First-principles data

Crystal & Space group & Functional & Result & experimental value \\
\hline
Nb$_{2}$O$_{3}$BrCl$_{3}$ & Pna2$_{1}$ & DFT-r2SCAN & density 3.13 g/cm³; energy above competing phases 7 meV/atom; cohesive energy 5.07 eV/atom & - \\
RuCu$_{2}$Be$_{3}$ & P4/mmm & DFT-r2SCAN & density 7.07 g/cm³; cohesive energy 4.39 eV/atom; states at Fermi level 0.44 per eV per atom & - \\
TiP$_{2}$Se$_{2}$S$_{4}$ & Fdd2 & DFT-r2SCAN & density 2.62 g/cm³; energy above competing phases 5 meV/atom; cohesive energy 3.78 eV/atom & - \\
Pt2SeBr2 & I-4m2 & DFT-r2SCAN & density 8.23 g/cm³ & - \\
La$_{2}$IO$_{6}$Cl & P2$_{1}$/c & DFT-r2SCAN & density 5.36 g/cm³; energy above competing phases 9 meV/atom; cohesive energy 4.92 eV/atom & - \\
TiNbPS & P3m1 & DFT-r2SCAN & density 5.46 g/cm³; energy above competing phases 67 meV/atom; cohesive energy 5.68 eV/atom; states at Fermi level 0.21 per eV per atom & - \\
Zr$_{2}$Te$_{3}$ & R3m & r²SCAN+D4 & density 6.56 g/cm³; energy above competing phases 85 meV/atom; states at Fermi level 0.37 per eV per atom & - \\
Os2BeSi & P4/mmm & DFT-r2SCAN & density 14.76 g/cm³; cohesive energy 6.42 eV/atom; states at Fermi level 0.49 per eV per atom & - \\
SrY5As4 & P-3m1 & r²SCAN+rVV10 & density 4.80 g/cm³; cohesive energy 5.00 eV/atom & - \\
Rb$_{2}$ZrO$_{3}$ (rubidium metazirconate) & Cmc2$_{1}$ & DFT-r2SCAN & density 3.68 g/cm³; energy above competing phases 82 meV/atom; cohesive energy 5.20 eV/atom & - \\
NaHgBi & P6$_{3}$mc & DFT-r2SCAN & density 8.49 g/cm³; energy above competing phases 7 meV/atom; cohesive energy 1.55 eV/atom; states at Fermi level 0.08 per eV per atom & - \\
SrMgIn4P4 & R-3m & DFT-PBE & density 4.58 g/cm³; energy above competing phases 57 meV/atom; cohesive energy 3.07 eV/atom; states at Fermi level 0.05 per eV per atom & - \\
GeAsH & R3m & DFT-PBEsol & density 3.59 g/cm³ & - \\
NaSbO2 & Cc & DFT-r2SCAN & density 4.06 g/cm³; energy above competing phases 136 meV/atom & - \\
Li$_{5}$B$_{2}$H$_{2}$ & P$\bar{6}$m2 & DFT-r2SCAN & density 0.93 g/cm³; energy above competing phases 85 meV/atom; cohesive energy 3.01 eV/atom; states at Fermi level 0.22 per eV per atom & - \\
Sc$_{2}$Ti$_{2}$ON$_{3}$ & R$\bar{3}$m & DFT-r2SCAN & density 4.91 g/cm³; energy above competing phases 44 meV/atom; cohesive energy 6.68 eV/atom; states at Fermi level 0.34 per eV per atom & - \\
BaRhCd2F & I4/mmm & DFT-r2SCAN & density 6.78 g/cm³; energy above competing phases 141 meV/atom; cohesive energy 3.42 eV/atom; states at Fermi level 0.46 per eV per atom & - \\
ScCo$_{2}$Si$_{2}$ & I4/mmm & DFT-r2SCAN & density 5.43 g/cm³; energy above competing phases -59 meV/atom; cohesive energy 5.28 eV/atom; states at Fermi level 0.42 per eV per atom & - \\
LuGaAl2 & P4/mmm & DFT-r2SCAN & density 6.95 g/cm³; energy above competing phases 5 meV/atom; cohesive energy 4.05 eV/atom; states at Fermi level 0.32 per eV per atom & - \\
Sc(SCN)S & P21/m & r²SCAN+rVV10 & density 2.02 g/cm³; energy above competing phases 177 meV/atom; cohesive energy 5.51 eV/atom & - \\
zirconium sulfocarbide MAX phase & P6$_{3}$/mmc & DFT-r2SCAN & density 6.06 g/cm³; energy above competing phases -56 meV/atom; states at Fermi level 0.18 per eV per atom & density 6.2 g/cm³ (theoretical density from lattice parameters) \\
TlAlMo$_{2}$O$_{8}$ (thallium aluminum molybdate) & P$\bar{3}$m1 & r²SCAN+rVV10 & density 4.76 g/cm³; cohesive energy 5.66 eV/atom & - \\
ScAuGe & P$\bar{6}$m2 & BEEF-vdW & density 9.04 g/cm³; states at Fermi level 0.22 per eV per atom & - \\
Pd2PbSb & P-6m2 & DFT-r2SCAN & density 10.59 g/cm³; energy above competing phases 8 meV/atom; cohesive energy 3.76 eV/atom; states at Fermi level 0.40 per eV per atom & - \\